Computed values

Task: estimate the r²SCAN+rVV10 result for HfBr$_{4}$ adsorbed on the bare (0001) facet of Ru (non-dissociative adsorption, θ = 0.99 nm⁻²).
Answer: min. d(Hf–Ru), adsorbate Hf to surface Ru 2.53 Å, min. d(Br–Ru), adsorbate Br to surface Ru 2.66 Å and largest Δr(Br–Hf) upon adsorption 0.383 Å